Simulation summary

Crystal  System  Theory  ²⁷Al nuclear quadrupole coupling constant (NQCC) [MHz]  Voronoi spin population of the atom [electrons]
w-aluminium nitride  O on the N site adjacent to Ti on the Al site, charge +1, spin 1/2, about Cs symmetry, nucleus: Al with 3 N at 1.85 to 1.88 Å and 1 O at 1.93 Å, 3.08 Å from the atom with the most spin  DD-PBE0 on HSE06 geometries  15.1  0.003
α-aluminum(III) oxide  Mg on the Al site, charge +1, spin 1, about C1 symmetry, nucleus: Al with 6 O at 1.83 to 1.99 Å, 6.6 Å from the atom with the most spin  r²SCAN on HSE06 geometries  -2.59  -0.007